According to rev-vdW-DF2, WSSe (P3m1) (+1.5% biaxial strain in the (0001) plane) has a direction-averaged hole mass mh (harmonic mean) of 0.845 m0, an energy relative to the unstrained structure of 6.503 meV/atom and an average in-plane stress (tensile positive) of 3.625 GPa. At the GGA-PBEsol level, Ag2SrS2 (I4_1/amd) (+1.5% uniaxial strain along [100], other dimensions held) shows a direction-averaged hole mass mh (harmonic mean) of 0.423 m0, an energy relative to the unstrained structure of 0.959 meV/atom and a σ (uniaxial, tension positive) of 0.971 GPa. According to r²SCAN, C5FeSe5 (C2/c) (+1% biaxial strain in the (100) plane) has a direction-averaged hole mass mh (harmonic mean) of 1.194 m0. According to HSEsol, a nanosheet of InSiTe3 (-1.5% biaxial strain in its plane) (remark: doubtful) has a direction-averaged hole mass mh (harmonic mean) of 0.304 m0. According to r²SCAN+rVV10, In2BAl2N5 (I-4m2) (remark: doubtful) has a direction-averaged hole mass mh (harmonic mean) of 0.496 m0. At the LDA level, AuNa3S2 (R32) shows a direction-averaged hole mass mh (harmonic mean) of 1.456 m0. At the HISS level, C23H6F10O2S2 (P-1) (at 1 GPa) (remark: doubtful) shows a direction-averaged hole mass mh (harmonic mean) of 2.067 m0. According to LDA, CO2 (Pbcn) (at 1.5 GPa) has a direction-averaged hole mass mh (harmonic mean) of 2.276 m0. At the r²SCAN level, SnZnCu2O4 (P-1) (P-1 order) (remark: doubtful) shows a direction-averaged hole mass mh (harmonic mean) of 2.570 m0. According to TASK, Ga5P2As2Sb (C2) has a direction-averaged hole mass mh (harmonic mean) of 0.210 m0. At the SCAN+rVV10 level, SnAl4Sb2Se (I-42m) (on the lattice of Ga4SnSb2Se) shows a direction-averaged hole mass mh (harmonic mean) of 0.276 m0. At the r²SCAN level, Ti2Al2O7 (C2/c) (remark: doubtful) shows a direction-averaged hole mass mh (harmonic mean) of 2.886 m0.